First-principles data

When tetragonal (P42/nmc) ZrO2 with Sn on 6.25% of the cation sites (clamped to the polar phase's (111) plane at 0% biaxial strain, in its own lowest orientation, one quasi-random Zr30Sn2O64 cell) is calculated with r2SCAN+rVV10, the Bader charge of Sn (average) is 2.58 e, the Bader charge of Zr (average) is 2.70 e and the Bader charge of O (average) is -1.34 e.